First-principles data

amorphous In-Zn oxide (In:Zn = 1:5), O atom (bonded to 1 In and 3 Zn at 1.96 to 2.16 Å), defect-free, quenched sample 3 by r2SCAN with semicore states (remark: such values missed their lab check; a learned potential made the glass) -> ¹⁷O C_Q -2.31 MHz
amorphous 1:3:2 indium-gallium-zinc oxide, O atom (bonded to 1 In, 1 Ga and 1 Zn; 3.76 Å from the defect) at an O vacancy (charge +2; the missing O was bonded to 1 In, 2 Ga and 1 Zn; nearest metals In at 2.1 Å, Zn at 2.3 Å, Ga at 2.4 Å, Ga at 2.4 Å and In at 2.8 Å) by r²SCAN (remark: such values missed their lab check; a learned potential made the glass) -> ¹⁷O C_Q 4.50 MHz, quadrupole asymmetry parameter η 0.40
amorphous In-Zn-O with In:Zn = 1:2, O atom (bonded to 4 Zn; 2.61 Å from the defect) at an O vacancy holding two H (charge +2; as one H on metal and a hydroxyl; the missing O was bonded to 1 In and 3 Zn; nearest metals Zn at 1.9 Å, Zn at 2.0 Å, In at 2.2 Å, Zn at 2.2 Å and Zn at 2.8 Å) by LAK on r2SCAN geometries (remark: such values missed their lab check; a learned potential made the glass) -> ¹⁷O C_Q -2.43 MHz
amorphous 1:1:4 indium-gallium-zinc oxide, O atom (bonded to 1 In and 3 Zn; 3.12 Å from the defect) at an O vacancy with one H 3.4 Å away (charge -1; as H on metal; the missing O was bonded to 1 Ga and 2 Zn; the metals nearest to the vacant site are Zn at 1.6 Å, Zn at 1.7 Å, Zn at 2.1 Å, Zn at 2.2 Å and Zn at 3.3 Å) by LAK on r2SCAN geometries (remark: such values missed their lab check; a learned potential made the glass; it may ionize in a larger cell; metals trap two of the electrons, and in HSE06 such forms are almost never as stable as charge +1; includes a lasting rearrangement of the glass) -> ¹⁷O C_Q -2.49 MHz
amorphous In-Ga-O with In:Ga = 1:2, O atom (bonded to 2 In and 1 Ga at 1.89 to 2.11 Å), defect-free, quenched sample 3 by LAK on r2SCAN geometries (remark: such values missed their lab check; a learned potential made the glass) -> ¹⁷O C_Q 2.92 MHz
amorphous 1:3:6 indium-gallium-zinc oxide, O atom (bonded to 2 Ga and 1 Zn; 2.98 Å from the defect) at an O vacancy holding one H (charge -1; as H on metal; the missing O was bonded to 1 Ga and 3 Zn; nearest metals Zn at 1.5 Å, Ga at 1.7 Å, Zn at 2.0 Å, Zn at 2.3 Å and Ga at 3.5 Å) by r²SCAN (remark: such values missed their lab check; a learned potential made the glass; metals trap two of the electrons, and in HSE06 such forms are almost never as stable as charge +1; the sign means little, as η is near 1) -> ¹⁷O C_Q 4.53 MHz, quadrupole asymmetry parameter η 0.93
amorphous 1:4:1 indium-gallium-zinc oxide, O atom (bonded to 2 Ga and 1 Zn at 1.86 to 1.92 Å), defect-free, quenched sample 4 by r2SCAN with semicore states (remark: such values missed their lab check; a learned potential made the glass) -> ¹⁷O C_Q 5.39 MHz
amorphous In-Ga-Zn oxide (In:Ga:Zn = 1:2:1), O atom (bonded to 2 Ga and 1 Zn; 2.81 Å from the defect) at interstitial H (charge -1; as H on metal; nearest metals Zn at 1.6 Å, Ga at 1.9 Å, Ga at 3.0 Å, Ga at 3.1 Å and Ga at 3.2 Å) by HSE06 on r2SCAN geometries (remark: such values missed their lab check; a learned potential made the glass; usually not the lowest form at this charge) -> ¹⁷O C_Q 5.28 MHz
amorphous In-Ga-O with In:Ga = 2:1, O atom (bonded to 2 In and 1 Ga; 3.93 Å from the defect) at interstitial H (charge +1; as a hydroxyl; nearest metals In at 2.4 Å, In at 2.4 Å, In at 3.0 Å, Ga at 3.1 Å and Ga at 3.1 Å) by LAK on r2SCAN geometries (remark: such values missed their lab check; a learned potential made the glass) -> ¹⁷O C_Q 3.10 MHz
amorphous 2:3:1 indium-gallium-zinc oxide, O atom (bonded to 1 In and 3 Ga at 1.90 to 2.56 Å), defect-free, quenched sample 5 by r2SCAN with semicore states (remark: such values missed their lab check; a learned potential made the glass; the sign means little, as η is near 1) -> ¹⁷O C_Q 2.00 MHz
amorphous In-Ga-O with In:Ga = 3:1, O atom (bonded to 3 In and 1 Ga; to 2 In and 1 Ga without the defect; 3.33 Å from the defect) at interstitial H (charge -1; as a hydroxyl; nearest metals In at 2.6 Å, In at 2.6 Å, In at 2.7 Å, In at 2.7 Å and In at 3.1 Å) by r²SCAN (remark: such values missed their lab check; a learned potential made the glass; metals trap two of the electrons, and in HSE06 such forms are almost never as stable as charge +1; includes a lasting rearrangement of the glass) -> ¹⁷O C_Q 2.26 MHz, quadrupole asymmetry parameter η 0.63
amorphous 2:1:3 indium-gallium-zinc oxide, O atom (bonded to 2 In, 1 Ga and 1 Zn; to 1 In, 1 Ga and 1 Zn without the defect; 2.76 Å from the defect) at an O vacancy (charge +2; the missing O was bonded to 3 In and 1 Zn; nearest metals In at 2.3 Å, In at 2.3 Å, In at 2.4 Å, Zn at 2.8 Å and Zn at 3.3 Å) by r²SCAN (remark: such values missed their lab check; a learned potential made the glass) -> ¹⁷O C_Q 3.90 MHz, quadrupole asymmetry parameter η 0.53
amorphous Ga-Zn-O with Ga:Zn = 5:1, O atom (bonded to 3 Ga at 1.80 to 1.95 Å), defect-free, quenched sample 7 by LAK on r2SCAN geometries (remark: such values missed their lab check; a learned potential made the glass) -> ¹⁷O C_Q 4.78 MHz
amorphous 3:2:1 indium-gallium-zinc oxide, O atom (bonded to 2 In and 1 Ga; to 3 In and 1 Ga without the defect; 3.04 Å from the defect) at an O vacancy holding one H (charge -1; as H on metal; the missing O was bonded to 2 In and 1 Ga; nearest metals Ga at 1.7 Å, In at 1.8 Å, In at 2.2 Å, Ga at 3.1 Å and Ga at 3.4 Å) by r²SCAN (remark: such values missed their lab check; a learned potential made the glass; it may ionize in a larger cell; metals trap two of the electrons, and in HSE06 such forms are almost never as stable as charge +1) -> ¹⁷O C_Q 4.24 MHz, quadrupole asymmetry parameter η 0.30
amorphous In-Zn oxide (In:Zn = 5:1), O atom (bonded to 4 In; 2.95 Å from the defect) at interstitial H (charge -1; as a hydroxyl; nearest metals Zn at 2.5 Å, In at 2.6 Å, In at 2.6 Å, In at 2.7 Å and In at 3.1 Å) by HSE06 on r2SCAN geometries (remark: such values missed their lab check; a learned potential made the glass; it may ionize in a larger cell; metals trap two of the electrons, and in HSE06 such forms are almost never as stable as charge +1; includes a lasting rearrangement of the glass) -> ¹⁷O C_Q 3.06 MHz
amorphous In2O3 (a-In2O3), O atom (bonded to 4 In; 3.76 Å from the defect) at interstitial H (charge +1; as a hydroxyl; nearest metals In at 2.6 Å, In at 2.6 Å, In at 2.6 Å, In at 2.7 Å and In at 2.8 Å) by r²SCAN (remark: such values missed their lab check; a learned potential made the glass) -> ¹⁷O C_Q 5.22 MHz, quadrupole asymmetry parameter η 0.49
amorphous In-Ga-Zn oxide (In:Ga:Zn = 4:2:3), O atom (bonded to 2 In and 2 Zn; 3.92 Å from the defect) at interstitial H (charge -1; as H on metal; nearest metals Zn at 1.6 Å, In at 2.0 Å, Zn at 2.7 Å, Zn at 2.8 Å and Zn at 3.1 Å) by HSE06 on r2SCAN geometries (remark: such values missed their lab check; a learned potential made the glass; usually not the lowest form at this charge; includes a lasting rearrangement of the glass) -> ¹⁷O C_Q -2.51 MHz
amorphous 1:1:2 indium-gallium-zinc oxide, O atom (bonded to 1 In, 1 Ga and 1 Zn; 2.73 Å from the defect) at an O vacancy with one H 2.2 Å away (charge -1; as H on metal; the missing O was bonded to 2 Ga and 1 Zn; the metals nearest to the vacant site are Ga at 1.6 Å, Zn at 1.7 Å, Ga at 2.7 Å, Zn at 3.1 Å and Zn at 3.2 Å) by HSE06 on r2SCAN geometries (remark: such values missed their lab check; a learned potential made the glass; metals trap two of the electrons, and in HSE06 such forms are almost never as stable as charge +1; includes a lasting rearrangement of the glass) -> ¹⁷O C_Q 5.82 MHz
amorphous In-Zn-O with In:Zn = 1:3, O atom (bonded to 2 In and 2 Zn; to 3 In and 1 Zn without the defect; 3.83 Å from the defect) at an O vacancy holding one H (charge -1; as H on metal; the missing O was bonded to 2 In and 1 Zn; nearest metals Zn at 1.9 Å, In at 2.1 Å, In at 2.2 Å, Zn at 2.6 Å and Zn at 2.9 Å) by LAK on r2SCAN geometries (remark: such values missed their lab check; a learned potential made the glass; it may ionize in a larger cell; metals trap two of the electrons, and in HSE06 such forms are almost never as stable as charge +1) -> ¹⁷O C_Q -0.77 MHz
amorphous Ga-Zn-O with Ga:Zn = 1:1, O atom (bonded to 2 Ga and 1 Zn; 3.15 Å from the defect) at interstitial H (charge -1; as a hydroxyl; nearest metals Ga at 2.5 Å, Zn at 2.6 Å, Zn at 2.8 Å, Zn at 2.8 Å and Ga at 3.1 Å) by LAK on r2SCAN geometries (remark: such values missed their lab check; a learned potential made the glass; metals trap two of the electrons; includes a lasting rearrangement of the glass) -> ¹⁷O C_Q 5.36 MHz
amorphous 3:1:1 indium-gallium-zinc oxide, O atom (bonded to 2 In and 1 Ga; 3.52 Å from the defect) at interstitial H (charge +1; as a hydroxyl; nearest metals Zn at 2.2 Å, In at 2.4 Å, In at 2.6 Å, Ga at 2.6 Å and In at 2.9 Å) by HSE06 on r2SCAN geometries (remark: such values missed their lab check; a learned potential made the glass) -> ¹⁷O C_Q 3.66 MHz
amorphous 3:1:2 indium-gallium-zinc oxide, O atom (bonded to 3 In and 1 Zn; 3.81 Å from the defect) at interstitial H (charge -1; as a hydroxyl; nearest metals Ga at 2.3 Å, Zn at 2.5 Å, In at 2.6 Å, In at 2.8 Å and Zn at 2.8 Å) by HSE06 on r2SCAN geometries (remark: such values missed their lab check; a learned potential made the glass; it may ionize in a larger cell; metals trap two of the electrons, and in HSE06 such forms are almost never as stable as charge +1) -> ¹⁷O C_Q -2.27 MHz
amorphous 4:1:1 indium-gallium-zinc oxide, O atom (bonded to 2 In and 1 Ga; 3.11 Å from the defect) at an O vacancy (charge +2; the missing O was bonded to 2 In and 1 Ga; nearest metals Ga at 2.2 Å, In at 2.3 Å, In at 2.4 Å, Zn at 3.0 Å and In at 3.0 Å) by LAK on r2SCAN geometries (remark: such values missed their lab check; a learned potential made the glass; includes a lasting rearrangement of the glass) -> ¹⁷O C_Q 1.84 MHz
amorphous Ga-Zn-O with Ga:Zn = 2:1, O atom (bonded to 2 Ga and 1 Zn; 2.79 Å from the defect) at interstitial H (charge -1; as H on metal; nearest metals Ga at 1.6 Å, Zn at 2.1 Å, Zn at 2.8 Å, Ga at 2.9 Å and Zn at 3.5 Å) by HSE06 on r2SCAN geometries (remark: such values missed their lab check; a learned potential made the glass; usually not the lowest form at this charge; includes a lasting rearrangement of the glass) -> ¹⁷O C_Q 4.96 MHz